Calculated properties

At the MACE-MPA-0+D3(BJ) (machine-learned potential) level, the Va_S⁰ defect (next to 2 Sn and 1 Zr) in monoclinic S₄SnZr [C2/m] (36-atom supercell, referenced to the pure elements) shows a formation energy of 1.89 eV.
According to PBEsol, orthorhombic Br₅Fr₄Rb(100) surface [Immm] (5.1 Å thick) has a surface energy of 0.15 J/m2.
At the r2SCAN level, the Cu_Ni⁰ defect (site 2 of 2) in orthorhombic Al₄CuNi₂Pt [Pmmm] (32-atom supercell) shows a mean outward shift of the defect site's first shell of neighbours of 0.032 Å and a largest shift of a host atom of 0.032 Å.
According to r2SCAN, orthorhombic AsCu₂LaP [Cmcm] has a density of states within about 0.4 eV of the Fermi level of 0.355 states/eV per atom and an energy of mixing from LaCu2P2 and LaCu2As2 in the I4/mmm structure of 0.968 meV/atom.
According to r2SCAN+D3(BJ), the K_La defect (6-fold site) in rhombohedral La₄O₁₂Ti₃ [R3̄] (1 out of 8) has a net spin moment of the cell of 2 μB and a largest spin moment on one atom of 0.200 μB.
At the LDA level, tetragonal La₃Zn₂(101) surface [I4/mmm] (11.0 Å thick) (remark: doubtful: it includes the strain energy of another functional's geometry) shows a surface energy of 1.09 J/m2.
According to SevenNet-l3i5 (machine-learned potential), Mg3HfTi2N6 [C2/m] has a shear modulus (Hill average) of 118.2 GPa, a Young's modulus (Hill average) of 296.3 GPa, a Poisson's ratio (Hill average) of 0.253, a longitudinal speed of sound in a polycrystal of 7.902 km/s, a transverse speed of sound in a polycrystal of 4.544 km/s and an elastic Debye temperature of 687.8 K.
According to HSE06, a neutral Sb vacancy (site 2 of 2) in Sc4AsSb2Bi [P2/m] (32-atom cell) has a density of states within about 0.4 eV of the Fermi level of 0.166 states/eV per atom.